Task: estimate the r²SCAN result for La2CuRuO6 [P2_1/c, #14].
Answer: highest magnetic moment on any atom 1.12 Bohr magnetons, magnetisation μ0M 0.00 T, magnitude of the spin polarisation P at the Fermi energy 0.0 % and energy change from FM to the most stable non-FM ordering -51.9 meV per magnetic atom

Q: What does r²SCAN+U give for Ca2CrWO6 [P21/c]?
A: The highest magnetic moment on any atom is 2.36 Bohr magnetons, the magnetisation μ0M is 0.00 T and the energy change from FM to the most stable non-FM ordering is -32 meV per magnetic atom.

Q: What does r²SCAN+rVV10 give for CsCrCl3 [C2/c, #15]?
A: The highest magnetic moment on any atom is 3.37 Bohr magnetons, the magnetisation μ0M is 0.00 T and the energy change from FM to the most stable non-FM ordering is -57 meV per magnetic atom.
Experiment gives CsCrCl3 (phase not stated) an ordered moment of 3.2 μB (for Cr, neutron diffraction).

Q: What does r²SCAN give for BiW3O9 [P6/mmm]?
A: The highest magnetic moment on any atom is 0.14 Bohr magnetons, the magnetisation μ0M is 0.06 T, the magnitude of the spin polarisation P at the Fermi energy is 70 % and the energy change from FM to the most stable non-FM ordering is 11 meV per magnetic atom.

Q: What does r²SCAN+U give for CuVF7 [C2/m, #12]?
A: The highest magnetic moment on any atom is 0.72 Bohr magnetons, the magnetisation μ0M is 0.00 T and the energy change from FM to the most stable non-FM ordering is -92 meV per magnetic atom.

Task: estimate the r²SCAN result for La2FeCrO6 [P2_1/c, #14].
Answer: highest magnetic moment on any atom 3.86 Bohr magnetons, magnetisation μ0M 0.20 T and energy change from FM to the most stable non-FM ordering -61 meV per magnetic atom

Q: What does r²SCAN give for Li5CrMn3Sb4 [Cm, #8]?
A: The highest magnetic moment on any atom is 4.18 Bohr magnetons, the magnetisation μ0M is 0.00 T and the energy change from FM to the most stable non-FM ordering is -324 meV per magnetic atom.

Q: What does PBE give for MoTcFeB2 [Cmmm]?
A: The highest magnetic moment on any atom is 1.94 Bohr magnetons, the magnetisation μ0M is 0.00 T, the magnitude of the spin polarisation P at the Fermi energy is 0.0 % and the energy change from FM to the most stable non-FM ordering is -39 meV per magnetic atom.

Q: What does r²SCAN give for NaAg2F6 [P1, #1]?
A: The highest magnetic moment on any atom is 0.29 Bohr magnetons, the magnetisation μ0M is 0.04 T, the magnitude of the spin polarisation P at the Fermi energy is 17 % and the energy change from FM to the most stable non-FM ordering is 12 meV per magnetic atom.

Q: What does r²SCAN give for LiMnSb [P4_222, #93]?
A: The highest magnetic moment on any atom is 4.29 Bohr magnetons, the magnetisation μ0M is 0.00 T and the energy change from FM to the most stable non-FM ordering is -242 meV per magnetic atom.

Task: estimate the r²SCAN result for Sr2LaOsO6 [P2_1/c, #14].
Answer: highest magnetic moment on any atom 1.40 Bohr magnetons, magnetisation μ0M 0.00 T and energy change from FM to the most stable non-FM ordering -31.7 meV per magnetic atom

Task: estimate the r²SCAN result for Ag2V2O7 [C2/m].
Answer: highest magnetic moment on any atom 0.35 Bohr magnetons, magnetisation μ0M 0.00 T and energy change from FM to the most stable non-FM ordering -29 meV per magnetic atom

Q: What does r²SCAN+U give for Mn3Al4Cr2O12 [I41/amd]?
A: The highest magnetic moment on any atom is 4.02 Bohr magnetons, the magnetisation μ0M is 0.00 T and the energy change from FM to the most stable non-FM ordering is -30 meV per magnetic atom.

Q: What does r²SCAN give for KCu3PdO6 [R-3m] (remark: the magnetic order is undecided)?
A: The highest magnetic moment on any atom is 0.42 Bohr magnetons, the magnetisation μ0M is 0.12 T, the magnitude of the spin polarisation P at the Fermi energy is 100 % and the energy change from FM to the most stable non-FM ordering is 0.0 meV per magnetic atom.

Q: What does r²SCAN+U give for CoFeF6 [P4/mmm]?
A: The highest magnetic moment on any atom is 4.06 Bohr magnetons, the magnetisation μ0M is 0.00 T and the energy change from FM to the most stable non-FM ordering is -209 meV per magnetic atom.

Q: What does r²SCAN give for La2MnO4 [Cmce]?
A: The highest magnetic moment on any atom is 3.93 Bohr magnetons, the magnetisation μ0M is 0.00 T and the energy change from FM to the most stable non-FM ordering is -91 meV per magnetic atom.

Q: What does r²SCAN+U give for orthorhombic PrMnO3 (remark: 4f moments left out)?
A: The highest magnetic moment on any atom is 3.37 Bohr magnetons, the magnetisation μ0M is 0.76 T, the magnitude of the spin polarisation P at the Fermi energy is 100 % and the energy change from FM to the most stable non-FM ordering is 7 meV per magnetic atom.

Q: What does r²SCAN give for CuVBr4 [P-42c, #112] (remark: the magnetic order is undecided)?
A: The highest magnetic moment on any atom is 1.75 Bohr magnetons, the magnetisation μ0M is 0.12 T and the energy change from FM to the most stable non-FM ordering is 1 meV per magnetic atom.

Q: What does r²SCAN+U give for Mn2PdF6 [P-31m]?
A: The highest magnetic moment on any atom is 4.22 Bohr magnetons, the magnetisation μ0M is 0.79 T and the energy change from FM to the most stable non-FM ordering is -95 meV per magnetic atom.

Task: estimate the r²SCAN result for TbFeO3 [R3c, #161] (remark: 4f moments left out).
Answer: highest magnetic moment on any atom 3.76 Bohr magnetons, magnetisation μ0M 0.00 T and energy change from FM to the most stable non-FM ordering -292 meV per magnetic atom
Measurements on TbFeO3 (Pnma) find an ordered moment of 8.6 μB (for Tb, 1.5 K, total of two non-collinear modes, neutron diffraction). Measurements on TbFeO3 (orthoferrite, Pnma) find a saturation magnetisation of 0.0137 T (weak net moment of canted antiferromagnet).

Task: estimate the r²SCANh result for infinite-layer SrCuO2.
Answer: highest magnetic moment on any atom 0.59 Bohr magnetons and magnetisation μ0M 0.00 T

Task: estimate the r²SCAN result for Li2Mn4Au3 [Aem2, #39].
Answer: highest magnetic moment on any atom 4.03 Bohr magnetons, magnetisation μ0M 0.00 T, magnitude of the spin polarisation P at the Fermi energy 0.0 % and energy change from FM to the most stable non-FM ordering -316.3 meV per magnetic atom

Q: What does r²SCAN give for TaVCoB5 [Amm2]?
A: The highest magnetic moment on any atom is 0.66 Bohr magnetons, the magnetisation μ0M is 0.00 T, the magnitude of the spin polarisation P at the Fermi energy is 0.0 % and the energy change from FM to the most stable non-FM ordering is -14 meV per magnetic atom.

Task: estimate the PBE result for Cs3CoI5 [P63mc].
Answer: highest magnetic moment on any atom 2.32 Bohr magnetons, magnetisation μ0M 0.00 T and energy change from FM to the most stable non-FM ordering 0.0 meV per magnetic atom